compound	system	theory	remark	thermodynamically stable charge state at EF = E_VBM of orthorhombic Hf0.5Zr0.5O2 [e]	most stable charge state for EF at the conduction band minimum of orthorhombic Hf0.5Zr0.5O2 [e]
O vacancy with added 2 H near the interface of orthorhombic Hf0.5Zr0.5O2(100) on amorphous SiO2	offset 0.3 Å from interface no. 1 toward the interior of the orthorhombic Hf0.5Zr0.5O2	DFT (r2SCAN)	one site in one model; shallow levels aren't counted; the passivant doesn't stay bonded at the defect	4	-2